Calculated properties

baddeleyite-type hafnium dioxide, Li interstitial (Li_i), net spin 1 μB at charge 0 and 0 μB at charge -1 / DFT (r2SCAN) (remark: one charge is never the lowest (negative U); one charge would lose its carrier to a band; the host also self-traps holes; such values missed their lab check) / emission FWHM at 0 K for hole capture in charge state -1: 0.46 eV
beta-Si3N4 (P63/m), P on Si's site, net spin 1 μB at charge -2 and 0 μB at charge -3 / HISS (remark: it has rearranged away from the named sites; one charge is never the lowest (negative U); such values missed their lab check) / emission FWHM at 0 K for hole capture in charge state -3: 0.68 eV